Computed values

wurtzite gallium nitride, B(Ga)-N(i) pair, charge 0, spin 1/2, about Cs symmetry, nucleus: Ga with 4 N at 1.91 to 2.01 Å, 2.41 Å from the atom with the most spin, mean of 2 alike
functional: PBEsol on HSE06 geometries
e²qQ/h for ⁶⁹Ga: 34.8 MHz
integrated spin magnetization in the atom's Voronoi volume: 0.021 electrons

IGZO in P2/m, No. 10, Mg(Zn)-V(Zn) pair, Ga and Zn ordered in rows, charge -1, spin 1/2, about C1 symmetry, nucleus: Ga with 4 O at 1.82 to 1.89 Å, 2.39 Å from the atom with the most spin
functional: PBEsol on HSE06 geometries
remark: this charge is never the stable one
e²qQ/h for ⁶⁹Ga: -17.7 MHz
integrated spin magnetization in the atom's Voronoi volume: -0.003 electrons

beta-Ga2O3 in C2/m, F on O's site next to a vacancy of Ga, charge -1, spin 1/2, on the Ga site with 4 O at a mean 1.84 Å and the O site with 3 Ga at a mean 1.91 Å, about Cs symmetry, nucleus: Ga with 4 O at 1.83 to 1.87 Å, 3.23 Å from the atom with the most spin, mean of 2 alike
functional: HSE06
e²qQ/h for ⁶⁹Ga: 15.7 MHz
quadrupole asymmetry parameter: 0.60
integrated spin magnetization in the atom's Voronoi volume: -0.001 electrons